DFT results

According to hybrid DFT (HSE06), Ir<sub>7</sub>In intermetallic (Fm-3m) (lattice parameters set to Pt<sub>7</sub>In values) (remark: doubtful) has an electronic DOS in a window of about ±0.2 eV centered on the Fermi energy of 0.747 states/eV per atom. At the DFT (LDA) level, Sr<sub>2</sub>Cu<sub>2</sub>Al intermetallic (R-3m) shows an electronic DOS in a window of about ±0.2 eV centered on the Fermi energy of 0.674 states/eV per atom. At the LDA (VWN) level, SnTe2 (P63mc) (-1% biaxial strain in the (0001) plane) shows an electronic DOS in a window of about ±0.2 eV centered on the Fermi energy of 0.529 states/eV per atom. At the DFT (PBEsol) level, MoPt7 (P-6m2) shows an electronic DOS in a window of about ±0.2 eV centered on the Fermi energy of 1.277 states/eV per atom, a Hill shear modulus of 79.55 GPa, a VRH Young's modulus of 218.8 GPa, an elastic tensor component C<sub>11</sub> of 436.3 GPa, an elastic tensor component C<sub>12</sub> of 222.6 GPa and an elastic tensor component C<sub>13</sub> of 221.1 GPa. At the DFT (r2SCAN) level, zincblende CoN shows an electronic DOS in a window of about ±0.2 eV centered on the Fermi energy of 0.718 states/eV per atom and an avg. Fermi velocity v<sub>F</sub> of 5.001 10⁵ m/s. At the HISS level, hafnium nitride (Hf<sub>4</sub>N<sub>3</sub>) (C2/m) shows an electronic DOS in a window of about ±0.2 eV centered on the Fermi energy of 0.296 states/eV per atom. At the MS2 level, niobium cobalt silicide (NbCo<sub>3</sub>Si<sub>2</sub>) (P4/mmm) shows an electronic DOS in a window of about ±0.2 eV centered on the Fermi energy of 0.422 states/eV per atom, a spin polarization P close to the Fermi level of 43.15 % and a largest atomic spin magnetic moment of 0.673 μ_B. At the r2SCAN+rVV10 level, Ni2Mo2Si3Ge (P4mm) shows an electronic DOS in a window of about ±0.2 eV centered on the Fermi energy of 0.681 states/eV per atom. At the HSE06+D3(BJ) level, MoVS2Se2 (P-6m2) shows an electronic DOS in a window of about ±0.2 eV centered on the Fermi energy of 0.084 states/eV per atom, a spin polarization P close to the Fermi level of 43.90 % and a largest atomic spin magnetic moment of 1.097 μ_B. At the DFT (r2SCAN) level, TiWAl6 (C2/m) (-1% uniaxial strain along [100]) shows an electronic DOS in a window of about ±0.2 eV centered on the Fermi energy of 0.186 states/eV per atom, an E<sub>strained</sub> − E<sub>unstrained</sub> of 1.262 meV/atom and an applied uniaxial stress (σ > 0 for tension) of -2.662 GPa. At the DFT (LDA) level, iron boride (Fe<sub>3</sub>B<sub>2</sub>) (P4/mbm) (under 3 GPa) shows an electronic DOS in a window of about ±0.2 eV centered on the Fermi energy of 0.867 states/eV per atom, a spin polarization P close to the Fermi level of -27.15 % and a largest atomic spin magnetic moment of 1.702 μ_B. At the DFT (r2SCAN) level, Ti6MoFe (I4/mmm) (+2.25% uniaxial strain along [001]) shows an electronic DOS in a window of about ±0.2 eV centered on the Fermi energy of 1.236 states/eV per atom, an E<sub>strained</sub> − E<sub>unstrained</sub> of 2.999 meV/atom and an applied uniaxial stress (σ > 0 for tension) of 3.078 GPa. At the hybrid DFT (HSE06) level, LaLiGa (P63/mmc) shows an electronic DOS in a window of about ±0.2 eV centered on the Fermi energy of 0.665 states/eV per atom. According to DFT (PBEsol), Ti4CoAl3 (Cm) (-0.5% biaxial strain in the (001) plane) has an electronic DOS in a window of about ±0.2 eV centered on the Fermi energy of 0.963 states/eV per atom, an E<sub>strained</sub> − E<sub>unstrained</sub> of 0.454 meV/atom and a mean biaxial stress (tension positive) of -0.848 GPa. At the TASK level, Fe<sub>7</sub>Ga intermetallic (I4/mmm) (lattice parameters set to Fe<sub>7</sub>Sn values) shows an electronic DOS in a window of about ±0.2 eV centered on the Fermi energy of 0.644 states/eV per atom, a spin polarization P close to the Fermi level of -57.89 % and a largest atomic spin magnetic moment of 2.916 μ_B. According to DFT (PBEsol), Ir<sub>2</sub>Pt<sub>7</sub> intermetallic (P-31m) has an electronic DOS in a window of about ±0.2 eV centered on the Fermi energy of 1.622 states/eV per atom, a Hill shear modulus of 99.10 GPa, a VRH Young's modulus of 268.6 GPa, an elastic tensor component C<sub>11</sub> of 442.6 GPa, an elastic tensor component C<sub>12</sub> of 254.5 GPa and an elastic tensor component C<sub>13</sub> of 229.7 GPa.